hexagonal BaNiAs (space group P6̄m2, no. 187); PBEsol; elastic constant C13 37.48 GPa; elastic constant C33 108.3 GPa; elastic constant C44 29.87 GPa; Voigt-Reuss-Hill Poisson ratio ν_VRH 0.310; longitudinal acoustic velocity (polycrystalline average) 4.098 km s⁻¹; polycrystalline transverse sound velocity 2.149 km s⁻¹
tetragonal La₂ZnO₄ (space group I4/mmm, no. 139); HSE06; elastic constant C13 58.26 GPa; elastic constant C33 215.9 GPa; elastic constant C44 38.56 GPa; Voigt-Reuss-Hill Poisson ratio ν_VRH 0.310; longitudinal acoustic velocity (polycrystalline average) 5.659 km s⁻¹; polycrystalline transverse sound velocity 2.970 km s⁻¹
hexagonal Mo₂SnC (space group P6̄m2, no. 187); HSE06; elastic constant C13 133.2 GPa; elastic constant C33 396.5 GPa; elastic constant C44 120.3 GPa; Voigt-Reuss-Hill Poisson ratio ν_VRH 0.282; longitudinal acoustic velocity (polycrystalline average) 6.172 km s⁻¹; polycrystalline transverse sound velocity 3.400 km s⁻¹
CuTlI4 (space group I-4); PBEsol; elastic constant C13 7.65 GPa; elastic constant C33 17.83 GPa; elastic constant C44 8.08 GPa; Voigt-Reuss-Hill Poisson ratio ν_VRH 0.232; longitudinal acoustic velocity (polycrystalline average) 1.683 km s⁻¹; polycrystalline transverse sound velocity 0.994 km s⁻¹
tetragonal Tl₂Se₅ (space group I4/m, no. 87); r2SCAN; elastic constant C13 10.45 GPa; elastic constant C33 66.16 GPa; elastic constant C44 8.73 GPa; Voigt-Reuss-Hill Poisson ratio ν_VRH 0.218; longitudinal acoustic velocity (polycrystalline average) 2.427 km s⁻¹; polycrystalline transverse sound velocity 1.457 km s⁻¹
BaMn2NAs (space group I4mm); PBEsol; elastic constant C13 56.09 GPa; elastic constant C33 143.1 GPa; elastic constant C44 24.04 GPa; largest on-site spin moment 1.284 μB; Voigt-Reuss-Hill Poisson ratio ν_VRH 0.315; longitudinal acoustic velocity (polycrystalline average) 4.730 km s⁻¹
MnNi5 (space group P4/mmm); PBEsol (remark: not the ground state); elastic constant C13 156.6 GPa; elastic constant C33 307.3 GPa; elastic constant C44 159.1 GPa; largest on-site spin moment 0.662 μB; Voigt-Reuss-Hill Poisson ratio ν_VRH 0.260; longitudinal acoustic velocity (polycrystalline average) 6.169 km s⁻¹
rhombohedral KMg₄Sb₃ (space group R3̄m, no. 166); WC; elastic constant C13 13.38 GPa; elastic constant C33 40.88 GPa; elastic constant C44 18.99 GPa; Voigt-Reuss-Hill Poisson ratio ν_VRH 0.233; longitudinal acoustic velocity (polycrystalline average) 4.000 km s⁻¹; polycrystalline transverse sound velocity 2.359 km s⁻¹
tetragonal AgCuAl₂Te₄ (space group I4̄2m, no. 121); PBEsol; elastic constant C13 45.12 GPa; elastic constant C33 71.60 GPa; elastic constant C44 27.56 GPa; Voigt-Reuss-Hill Poisson ratio ν_VRH 0.332; longitudinal acoustic velocity (polycrystalline average) 3.893 km s⁻¹; polycrystalline transverse sound velocity 1.953 km s⁻¹
trigonal Mg₂Hg₃Zn₃S₈ (space group P3m1, no. 156); PBEsol; elastic constant C13 46.13 GPa; elastic constant C33 115.4 GPa; elastic constant C44 16.61 GPa; Voigt-Reuss-Hill Poisson ratio ν_VRH 0.358; longitudinal acoustic velocity (polycrystalline average) 4.201 km s⁻¹; polycrystalline transverse sound velocity 1.974 km s⁻¹
hexagonal Eu₂Cu₂SiGe (space group P6̄m2, no. 187); PBEsol; elastic constant C13 52.85 GPa; elastic constant C33 70.43 GPa; elastic constant C44 45.45 GPa; largest on-site spin moment 6.602 μB; Voigt-Reuss-Hill Poisson ratio ν_VRH 0.273; longitudinal acoustic velocity (polycrystalline average) 4.099 km s⁻¹
trigonal SrInGa (space group P3m1, no. 156); HSE06 (remark: doubtful: it relaxed to a cell whose proportions differ from the given one's by over 8%); elastic constant C13 18.50 GPa; elastic constant C33 44.02 GPa; elastic constant C44 22.01 GPa; Voigt-Reuss-Hill Poisson ratio ν_VRH 0.213; longitudinal acoustic velocity (polycrystalline average) 3.795 km s⁻¹; polycrystalline transverse sound velocity 2.292 km s⁻¹
rhombohedral LaPd₂Al (space group R3̄m, no. 166); HISS; elastic constant C13 62.20 GPa; elastic constant C33 118.5 GPa; elastic constant C44 25.12 GPa; Voigt-Reuss-Hill Poisson ratio ν_VRH 0.344; longitudinal acoustic velocity (polycrystalline average) 4.174 km s⁻¹; polycrystalline transverse sound velocity 2.033 km s⁻¹
tetragonal Cs₂CdGeS₄ (space group I4̄, no. 82); PBEsol; elastic constant C13 19.05 GPa; elastic constant C33 26.91 GPa; elastic constant C44 9.98 GPa; Voigt-Reuss-Hill Poisson ratio ν_VRH 0.335; longitudinal acoustic velocity (polycrystalline average) 3.201 km s⁻¹; polycrystalline transverse sound velocity 1.596 km s⁻¹
rhombohedral SrLa₂HfO₆ (space group R3, no. 146); PBEsol; elastic constant C13 67.93 GPa; elastic constant C33 117.4 GPa; elastic constant C44 47.01 GPa; Voigt-Reuss-Hill Poisson ratio ν_VRH 0.310; longitudinal acoustic velocity (polycrystalline average) 5.072 km s⁻¹; polycrystalline transverse sound velocity 2.660 km s⁻¹
SrCaOTe (space group P63mc); vdW-DF2; elastic constant C13 29.10 GPa; elastic constant C33 66.79 GPa; elastic constant C44 22.17 GPa; Voigt-Reuss-Hill Poisson ratio ν_VRH 0.304; longitudinal acoustic velocity (polycrystalline average) 4.049 km s⁻¹; polycrystalline transverse sound velocity 2.150 km s⁻¹
rhombohedral CaMgBiI (space group R3̄m, no. 166); rVV10; elastic constant C13 13.04 GPa; elastic constant C33 31.01 GPa; elastic constant C44 10.89 GPa; Voigt-Reuss-Hill Poisson ratio ν_VRH 0.270
rhombohedral SnHfO₃ (space group R3m, no. 160); r2SCAN; elastic constant C13 82.26 GPa; elastic constant C33 167.2 GPa; elastic constant C44 52.25 GPa; Voigt-Reuss-Hill Poisson ratio ν_VRH 0.309; longitudinal acoustic velocity (polycrystalline average) 5.171 km s⁻¹; polycrystalline transverse sound velocity 2.719 km s⁻¹
rhombohedral YAgOS (space group R3̄m, no. 166); PBEsol; elastic constant C13 83.42 GPa; elastic constant C33 147.9 GPa; elastic constant C44 63.88 GPa; Voigt-Reuss-Hill Poisson ratio ν_VRH 0.318; longitudinal acoustic velocity (polycrystalline average) 5.294 km s⁻¹; polycrystalline transverse sound velocity 2.737 km s⁻¹
tetragonal RhPt (space group P4/nmm, no. 129); r2SCAN; elastic constant C13 214.9 GPa; elastic constant C33 385.4 GPa; elastic constant C44 115.9 GPa; Voigt-Reuss-Hill Poisson ratio ν_VRH 0.326; longitudinal acoustic velocity (polycrystalline average) 4.983 km s⁻¹; polycrystalline transverse sound velocity 2.534 km s⁻¹
GdTi2Mn3 (space group P4/mmm); PBEsol (remark: not the ground state); elastic constant C13 81.05 GPa; elastic constant C33 200.5 GPa; elastic constant C44 31.56 GPa; largest on-site spin moment 6.949 μB; Voigt-Reuss-Hill Poisson ratio ν_VRH 0.323; longitudinal acoustic velocity (polycrystalline average) 4.849 km s⁻¹
rhombohedral SrNiZnGa (space group R3m, no. 160); HSE06; elastic constant C13 17.76 GPa; elastic constant C33 86.86 GPa; elastic constant C44 9.00 GPa; Voigt-Reuss-Hill Poisson ratio ν_VRH 0.320; longitudinal acoustic velocity (polycrystalline average) 3.947 km s⁻¹; polycrystalline transverse sound velocity 2.031 km s⁻¹
InAl2NP2 (space group I-4m2); PBEsol; elastic constant C13 77.26 GPa; elastic constant C33 105.4 GPa; elastic constant C44 51.16 GPa; Voigt-Reuss-Hill Poisson ratio ν_VRH 0.304; empirically estimated Vickers hardness 6.644 GPa; longitudinal acoustic velocity (polycrystalline average) 6.380 km s⁻¹
tetragonal ScHfZr₂ (space group P4/mmm, no. 123); PBEsol; elastic constant C13 70.69 GPa; elastic constant C33 124.7 GPa; elastic constant C44 53.88 GPa; free-carrier plasma energy averaged over all directions 5.036 eV; in-plane Drude plasma frequency 5.135 eV; ħω_p,c 4.832 eV